* Al(N,N'-dimethylacetamidinate)(CH3)2 fragment on Al/Ru-terminated RuAl(110), Me-amd: N,N'-dimethylacetamidinate: rev-vdW-DF2 (remark: some starts fell apart, so it may be short-lived) shortest Al-Ru distance (adsorbate Al, surface Ru) 2.51 Å, nearest-neighbor distance from adsorbate Al to surface Al 2.68 Å, shortest C-Ru distance (adsorbate C, surface Ru) 2.38 Å, shortest N-Al distance (adsorbate N, surface Al) 2.01 Å, shortest N-Ru distance (adsorbate N, surface Ru) 2.28 Å, longest Al–C bond in the adsorbed species 2.12 Å
* 4H-SiC (space group P63mc), Zn on Si's site, 4H polytype, hexagonal (h) Si site, charge -1, 1 unpaired electron, no free-carrier scattering, 1e20 defects/cm³, averaged over directions: r2SCAN + T-matrix and Boltzmann transport (remark: this method missed its lab check on dopants that give free carriers; leaves out scattering by the defect's spin or reorientation; rough, as its electronic state depends on the k-points) LTC at room temperature with the defect modelled solely by its mass difference ΔM 248 W/m·K